Simulation summary

With r²SCAN, we obtain for In4SbBi3 (Pmma) (Pmma order with 50% unlike pairs) (remark: doubtful: it relaxed to a cell whose proportions differ from the given one's by over 8%) an atomic volume of 31.4 A^3/atom. With PBE+U, we obtain for monoclinic Mn2O7Rb6 (P2_1/c) a lattice parameter a of 6.965 Å, a lattice constant b of 9.536 Å, a unit-cell edge length c of 11.69 Å and a conventional unit cell angle β of 123.9 degrees. Calculations on monoclinic Cd6Se7Sn2Te (Pm) with PBEsol yield an E_f of -0.45 eV atom⁻¹. Calculations on GaAlAs2 (P3m1) with LDA yield a harmonic mean of the directional hole effective masses of 0.165 mₑ.